At the DFT (r2SCAN) level, bromine on the sulfur site (BrS) (site 5 of 8) in TaNb2WS8 [R3m, No. 160] (substituted fraction x = 1/24) (remark: doubtful: it includes the strain energy of another functional's geometry) shows a substitution energy of -0.09 eV.